Calculated properties

* NH$_{2}$/H-terminated Si(100)-(2×1) (one of each per dimer, all NH$_{2}$ on the same side of the dimer row), C atom (bonded to 3 H and Al; one of 2 alike) of intact adsorbed AlMe2Cl, coverage 0.85 per nm²: r2SCAN+rVV10 minimum C–H bond length 1.09 Å, maximum C–H bond length 1.10 Å, C-Al bond distance 1.96 Å, vertical distance above the highest heavy atom of the adsorbate-free surface 2.8 Å
* clean a-InGaZnO$_{4}$ slab, C atom (bonded to 3 H and C; one of 2 alike) of intact adsorbed iPrOH, coverage 0.86 per nm²: r2SCAN+rVV10 (remark: one small patch, and a learned potential made the glass) minimum C–H bond length 1.09 Å, maximum C–H bond length 1.10 Å, carbon–carbon bond length 1.51 Å, vertical distance above the highest heavy atom of the adsorbate-free surface 1.4 Å
* RuAl(110) (clean surface), C atom (bonded to 2 H and C, and to Ru of the surface) of intact adsorbed GaEt3, coverage 1.00 per nm²: r2SCAN+rVV10 (remark: partly dissociated, with a bond stretched by over 18%; at best metastable, as a reacted form is lower) minimum C–H bond length 1.10 Å, maximum C–H bond length 1.12 Å, carbon–carbon bond length 1.52 Å, C–Ru(surf) bond length 2.28 Å, vertical distance above the highest heavy atom of the adsorbate-free surface 2.3 Å
* β-Si$_{3}$N$_{4}$ (0001) with surface densities of 6.0 nm⁻² for NH$_{2}$ and 6.0 nm⁻² for NH, C atom (bonded to 3 H and Al; one of 2 alike) of intact adsorbed AlHMe2, coverage 0.67 per nm²: r2SCAN+rVV10 minimum C–H bond length 1.09 Å, maximum C–H bond length 1.10 Å, C-Al bond distance 1.98 Å, vertical distance above the highest heavy atom of the adsorbate-free surface 2.7 Å
* hydroxylated α-cristobalite SiO$_{2}$(101) (single silanols, 4.9 OH/nm²), C atom (bonded to 3 H and O; one of 4 alike) of intact adsorbed Hf(OMe)4, coverage 0.61 per nm²: r2SCAN+rVV10 minimum C–H bond length 1.09 Å, maximum C–H bond length 1.10 Å, C-O bond distance 1.42 Å, vertical distance above the highest heavy atom of the adsorbate-free surface 1.3 Å
* Ru(0001), with a full layer of H in fcc hollows, C atom (in C10H31N5Ta, which has no bond to the surface; bonded to 3 H and N; one of 10 alike) of reacted Ta(NMe2)5 (turned into C10H31N5Ta (with H from the slab, with no bond to the surface)), coverage 0.99 per nm²: r2SCAN+rVV10 (remark: other products may be lower) minimum C–H bond length 1.09 Å, maximum C–H bond length 1.10 Å, C-N bond distance 1.46 Å, vertical distance above the highest heavy atom of the adsorbate-free surface 4.1 Å
* hydroxylated bixbyite In2O3(111), with 3.4 bridging OH per nm², C atom (in C6H18HfN3; bonded to 3 H and N; one of 6 alike) of the adsorbed product of the step O-H* + Hf(NMe2)4 → O-Hf(NMe2)3* + HNMe2, coverage 0.56 per nm²: r2SCAN+rVV10 (remark: the product may have lower forms) minimum C–H bond length 1.09 Å, maximum C–H bond length 1.10 Å, C-N bond distance 1.46 Å, vertical distance above the highest heavy atom of the adsorbate-free surface 2.6 Å
* pristine (0001) facet of α-phase Al$_{2}$O$_{3}$, C atom (in CH3; bonded to 3 H, and to Al of the surface) of reacted ZnMe2 (split into CH3Zn (on O) and CH3 (on Al)), coverage 0.73 per nm²: r2SCAN+rVV10 (remark: other products may be lower) minimum C–H bond length 1.09 Å, maximum C–H bond length 1.10 Å, C–Al(surf) bond length 1.96 Å, vertical distance above the highest heavy atom of the adsorbate-free surface 2.5 Å
* Mo(110), with half a layer of O in threefold hollows (2×1), C atom (bonded to 3 H and O) of intact adsorbed SiMe3(OMe), coverage 0.89 per nm²: r2SCAN+rVV10 (remark: at best metastable, as a reacted form is lower) minimum C–H bond length 1.09 Å, maximum C–H bond length 1.10 Å, C-O bond distance 1.44 Å, vertical distance above the highest heavy atom of the adsorbate-free surface 1.7 Å
* TiN(111) covered by 2/3 ML O + 1/3 ML OH, both on the N sites that continue the bulk lattice, C atom (in C8H27MoN4; bonded to 3 H and N; one of 8 alike) of reacted Mo(NMe2)4 (turned into C8H27MoN4 (with H3 from the slab, on O)), coverage 1.08 per nm²: r2SCAN+rVV10 (remark: an idealized termination; other products may be lower) minimum C–H bond length 1.09 Å, maximum C–H bond length 1.10 Å, C-N bond distance 1.48 Å, vertical distance above the highest heavy atom of the adsorbate-free surface 2.8 Å
* bare NiSi(010), in the setting Pnma, whose b is the shortest axis, C atom (bonded to 2 H, C and Al, and to Ni of the surface) of intact adsorbed AlEt3, coverage 0.89 per nm²: r2SCAN+rVV10 (remark: the thin slab distorts; the surface is metastable, as it has a lower form; at best metastable, as a reacted form is lower) minimum C–H bond length 1.10 Å, maximum C–H bond length 1.11 Å, carbon–carbon bond length 1.53 Å, C-Al bond distance 2.21 Å, C–Ni(surf) bond length 2.10 Å, vertical distance above the highest heavy atom of the adsorbate-free surface 2.4 Å
* AlN(10$\bar{1}$0) (clean surface), C atom (in C2H5O; bonded to 3 H and C) of reacted EtOH (split into C2H5O (on Al) and H (on N)), coverage 1.08 per nm²: r2SCAN+rVV10 (remark: other products may be lower) minimum C–H bond length 1.09 Å, maximum C–H bond length 1.11 Å, carbon–carbon bond length 1.53 Å, vertical distance above the highest heavy atom of the adsorbate-free surface 2.4 Å
* surface-hydroxylated m-HfO$_{2}$($\bar{1}$11) (2.3 OH_t and 2.3 OH_br per nm²), C atom (bonded to 3 H and In, and to Hf of the surface) of intact adsorbed InMe3, coverage 0.76 per nm²: r2SCAN+rVV10 minimum C–H bond length 1.09 Å, maximum C–H bond length 1.10 Å, C-In bond distance 2.49 Å, C–Hf(surf) bond length 2.41 Å, vertical distance above the highest heavy atom of the adsorbate-free surface 0.8 Å
* gaseous tetrakis(dimethylamido)tin (Sn(NMe2)4), C atom (bonded to 3 H and N; one of 8 alike), isolated molecule: r2SCAN+rVV10 minimum C–H bond length 1.09 Å, maximum C–H bond length 1.10 Å, C-N bond distance 1.45 Å
* clean C54 TiSi$_{2}$(001) surface, C atom (in C4H10N; bonded to 2 H, N and C; one of 2 alike) of reacted Ta(NtBu)(NEt2)3 (split into C12H29N3Ta (on Si and Ti) and C4H10N (on Si and Ti)), coverage 0.64 per nm²: r2SCAN+rVV10 (remark: the thin slab distorts; the surface is metastable, as it has a lower form; other products may be lower) minimum C–H bond length 1.09 Å, maximum C–H bond length 1.10 Å, C-N bond distance 1.48 Å, carbon–carbon bond length 1.52 Å, vertical distance above the highest heavy atom of the adsorbate-free surface 2.7 Å
* bare W(110) surface, C atom (bonded to 3 H and C, and to W of the surface; one of 2 alike) of intact adsorbed acetylacetone (enol), coverage 0.88 per nm²: r2SCAN+rVV10 minimum C–H bond length 1.09 Å, maximum C–H bond length 1.14 Å, carbon–carbon bond length 1.50 Å, C–W(surf) bond length 2.71 Å, vertical distance above the highest heavy atom of the adsorbate-free surface 2.7 Å